Computed values

Q: What does LAK ΔSCF on r2SCAN geometries give for an In atom (neighbours O at 2.08, 2.10, 2.12, 2.16 and 2.17 Å; nearest metal Ga at 3.26 Å; 1.92 Å from the defect) at an O vacancy (charge +2; the missing O was bonded to 1 In and 2 Ga; nearest metals Ga at 1.8 Å, In at 1.9 Å, Ga at 2.9 Å, Ga at 3.2 Å and In at 3.7 Å) in amorphous InGaO_x (In/Ga = 1/1) (remark: not checked against measurements; a learned potential made the glass; without the cell's charged background, about 0.2 eV higher per unit of positive charge)?
A: The E_B(In 3d) − ⟨E_B(In 3d, defect-free film)⟩ is 0.07 eV.